{"formula": "zincblende zinc telluride", "case": "interstitial Ru (Ru_i)", "xc": "r2SCAN+rVV10", "remark": "this charge state isn't settled", "closest ruthenium–zinc distance, charge state +1 [Å]": 2.69}